DFT results

compound  symmetry  system  functional  remark  result
HgCsBr3  Pm-3m  -  optB88-vdW  -  formation energy -1.50 eV/atom
ZnPb5STe5  P3m1  -  HSE  -  volume 41.0 Å³/atom
SnAlO3  P-31m  -  DD-r2SCANH  -  calculated band gap 4.51 eV
RuPtAg2Al4  P4mm  -  HSE  -  formation energy -0.56 eV/atom
BaLaS2H  P4/nmm  on the lattice of BaLaS2F  r²SCAN  -  mean distance to the nearest neighbour 2.701 Å; mean distance from the H site to its 4 nearest neighbours 2.645 Å
SrCaCd4Al4N8  P1  -  r²SCAN  -  calculated band gap 1.17 eV
NbHf3CN3  Amm2  -1.5% (001) biaxial strain  vdW-DF-cx  -  density of states within about 0.2 eV of the Fermi level 0.286 states/eV per atom
ordered TiTa0.5Nb0.5CuAl5  I4/mmm  -  r²SCAN  -  formation energy -0.28 eV/atom
SnMn7  Fm-3m  -  DFT-LDA  doubtful: it includes the strain energy of another functional's geometry  formation energy 0.96 eV/atom
ordered Cd0.5Zn0.5O  I4_1/amd  at 2.5 GPa  PET-MAD-S 1.6 (machine-learned potential)  -  volume 11.3 Å³/atom
C4H7BrINTe2  Cc  +2% uniaxial strain along [001]  HSE  -  calculated smallest direct gap 2.797 eV; hole mass (harmonic mean over directions) 2.427 m_e; energy relative to the unstrained cell 0.154 meV/atom; uniaxial stress, positive in tension 0.112 GPa
Ti3Sr2O8  C2/m  -  MACE-MPA-0 (machine-learned potential)  -  lowest optical phonon at the zone centre (negative if imaginary) -81.95 cm⁻¹
Mn2Fe3Ga4  P-3m1  at 12 GPa  HSE  -  calculated band gap 0.00 eV
Ti2LaBaC5  P4/mmm  -  GGA-PBEsol  without LO-TO splitting  highest zone-center phonon frequency 687 cm-1
BiPbRb  P6_3mc  +3% (11-20) biaxial strain  r²SCAN  -  volume 44.5 Å³/atom
V4C3  R-3m  -  r²SCAN  -  density of states within about 0.2 eV of the Fermi level 0.465 states/eV per atom; shear modulus (Hill average) 169.1 GPa; Young's modulus (Hill average) 420.2 GPa; elastic constant C11 552.9 GPa; elastic constant C12 137.4 GPa; elastic constant C13 137.0 GPa